Ca3CdZnAs2Se2 (R3m) by r2SCAN+rVV10 -> total magnetic moment per atom 0.0 μB/atom
orthorhombic Al5 Re3 Sm4 (C2221, No. 20) by GGA-PBEsol (remark: 4f moments left out) -> total magnetic moment per atom 0.0 μB/atom
BaNbF7 (Pa-3) by r²SCAN -> total magnetic moment per atom 0.0 μB/atom
triclinic Ag15 Al1 Cd8 Ge7 Mg1 Se32 (P1, No. 1) by HSEsol -> total magnetic moment per atom 0.0 μB/atom
trigonal Ba7 Br48 Ca16 Cd1 (P31m, No. 157) by r2SCAN0 -> total magnetic moment per atom 0.0 μB/atom
CdZnSe2 (P-4m2) by r2SCAN+rVV10 -> total magnetic moment per atom 0.0 μB/atom
monoclinic Ge2 Ru1 Si10 Th3 Y4 (Pm, No. 6) by r²SCAN -> total magnetic moment per atom 0.0 μB/atom
trigonal Ba1 Cu2 Ge1 Se4 (P3121, No. 152) by r²SCAN -> total magnetic moment per atom 0.0 μB/atom
orthorhombic O2 Zr1 (Pnma, No. 62) by r²SCAN -> total magnetic moment per atom 0.0 μB/atom
monoclinic Pd1 Pt1 Si2 (P21/m, No. 11) by r²SCAN -> total magnetic moment per atom 0.0 μB/atom
YbB6 (Pm-3m) by r²SCAN -> total magnetic moment per atom 0.0 μB/atom
tetragonal Ca1 Cr1 O4 (I41/amd, No. 141) by r2SCAN+U -> total magnetic moment per atom 0.0 μB/atom